Simulation summary

| Compound | Theory | Remark | Result |
|---|---|---|---|
| an O vacancy in amorphous InGaZnO4 (cooled at 270 K/ps) | DD-PBE0 | a learned potential made the glass; not checked against measurements; some of its traps are shallow in r2SCAN, and may ionise in a larger cell | site-to-site standard deviation of the +2/0 thermodynamic transition level 0.38 eV; site-to-site standard deviation of the +2/0 thermodynamic transition level, allowing any energy-lowering hop in each charge state 0.37 eV; σ[ε(+2/0)] over sites, both charges kept on one site 0.33 eV |
| substitutional fluorine impurity (F_O) in amorphous In-Ga-Zn-O of composition In:Ga:Zn = 1:1:2 | HSE06 | a learned potential made the glass; not checked against measurements; some of its traps are shallow in r2SCAN, and may ionise in a larger cell | site-to-site standard deviation of the +1/-1 thermodynamic transition level 0.31 eV |